Computed values

According to DFT-PBE, orthorhombic Mg<sub>3</sub>Zn<sub>5</sub>O<sub>8</sub> (Imm2, #44) ((010) plane strained biaxially by +1.5%) has an electron effective mass m* of 0.25 m₀.
At the DFT-r2SCAN level, tetragonal Hf<sub>2</sub>ZrTiO<sub>8</sub> (P-42m, #111) (remark: doubtful) shows an electron effective mass m* of 2.01 m₀.
According to DFT (LDA), trigonal TiSiC<sub>2</sub> (P3m1, #156) (using the HfSiC<sub>2</sub> cell parameters) has an electron effective mass m* of 1.00 m₀.
At the DFT-PBE level, PbZrO3 (I4/mcm) shows an electron effective mass m* of 0.31 m₀.